DFT results

crystal, symmetry, case, method, lattice constant a [angstrom], unit-cell edge length b [angstrom], cell length c [angstrom], ⟨d⟩ from the doped site to its 8 NNs [angstrom], ΔV/V (per-atom volumes) [%]
ScCuSnSe2Te, Cmcm, "Tl incorporated on the Sn sublattice, 1 in 6", DFT (r2SCAN), 3.931, 14.05, 10.70, 3.275, 2.376